DFT results

With PBE, we obtain for Pb2SnSe3 (space group P-3m1) a lattice constant a of 4.360 Å, a lattice constant c of 10.69 Å, a density of 7.270 g/cm³, a mean distance to the nearest neighbour of 3.072 Å, a shortest distance from Pb to its first shell of neighbours of 3.101 Å and a longest distance from Pb to its first shell of neighbours of 3.107 Å.
Calculations on TiBiFe2O6 (space group R3) (+1% biaxial strain in the (0001) plane) with PBEsol yield a lattice constant a of 5.322 Å, a lattice constant c of 13.88 Å, a density of 6.796 g/cm³, a mean distance to the nearest neighbour of 1.992 Å, a shortest distance from Bi to its first shell of neighbours of 2.285 Å and a longest distance from Bi to its first shell of neighbours of 2.455 Å.